{"formula": "Ca4P2O", "sg": "I4/mmm", "case": "(100) surface, 6.8 Å film", "xc": "PBE", "surface formation energy [J/m2]": 1.0}
{"formula": "wurtzite AlSb", "case": "(101̄0) surface, 15.0 Å thick", "xc": "PET-OMAD-S (machine-learned potential)", "surface formation energy [J/m2]": 0.5}
{"formula": "LaB₅C", "sg": "P4mm", "case": "(110) surface, 14.7 Å thick", "xc": "PBE", "surface formation energy [J/m2]": 2.0}
{"formula": "PdPtGeSi", "sg": "Pmc2₁", "case": "(010) surface, 18.5 Å thick", "xc": "vdW-DF-cx", "remark": "doubtful: it includes the strain energy of another functional's geometry", "surface formation energy [J/m2]": 2.1}